DFT results

Calculations on wurtzite AlN with Ta replacing Al at the 180° domain wall on (21-30) (kinked IDB*, kink spacing 2½ cells, migrating by kink motion, charge state +2, one defect per 82 Å² of wall) with r2SCAN+rVV10 yield a shortest bond of Ta (at its best place at the wall) of 1.92 Å, a Bader charge of Ta (at its best place at the wall) of 2.55 e, a shortest bond of Ta (in its preferred domain) of 1.93 Å and a Bader charge of Ta (in its preferred domain) of 2.54 e. With r2SCAN+rVV10, we obtain for Ta substituting for Hf at the 180° domain wall on (010) in ferroelectric orthorhombic (Pca2_1) Hf0.5Zr0.5O2 (cations ordered in alternating (001) layers, Pbca-type wall reversing the tetragonal pattern but keeping polar-layer registry, q = +1 defect on the (0, 0, 0) site of the paraelectric parent cell, one per 53 Å² of wall) a shortest bond of Ta (at its best place at the wall) of 1.92 Å, a Bader charge of Ta (at its best place at the wall) of 3.04 e, a shortest bond of Ta (in its preferred domain) of 1.92 Å and a Bader charge of Ta (in its preferred domain) of 3.04 e. With r2SCAN+rVV10, we obtain for Ta in place of Ti at the head-to-tail 90° domain wall on (101) in tetragonal PbTiO3 (charge +1, defect at (0.5, 0.5, 0.5) of the non-polar parent's cell, one defect per 89 Å² of wall) a shortest bond of Ta (at its best place at the wall) of 1.88 Å, a Bader charge of Ta (at its best place at the wall) of 2.98 e, a shortest bond of Ta (in its preferred domain) of 1.84 Å and a Bader charge of Ta (in its preferred domain) of 2.97 e.